Calculated properties

a Nb3Se4(10-10) [P63/m] contact to MgSb2O6(001) [P42/mnm] was studied in r²SCAN+rVV10 with HSE06 band edges (remark: this method failed a lab check: a barrier's change between two metals on one substrate), where its n-SBH equals 0.612 eV and its p-SBH equals 2.66 eV.
a film of MgAl2O4(110) [Fd-3m] on RbNdO2(10-14) [R-3m] was studied in r²SCAN+rVV10, where its interface separation energy equals 1.28 J/m2, its closest atomic contact across the interface equals 1.81 Å and its interface dipole barrier equals 2.35 eV.
Within r²SCAN+rVV10, a film of SrF2(111) [Fm-3m] on FeSe2(010) [Pnnm], coincidence cell 2 is found to have an interface separation energy of 0.436 J/m2, a closest atomic contact across the interface of 1.97 Å and an interface dipole barrier of -1.13 eV.
a film of BeO(0001)B [P63mc] on Li2O(111) [Fm-3m], coincidence cell 2 was studied in r²SCAN+rVV10, where its interface separation energy equals 1.83 J/m2, its closest atomic contact across the interface equals 1.52 Å and its interface dipole barrier equals 1.02 eV.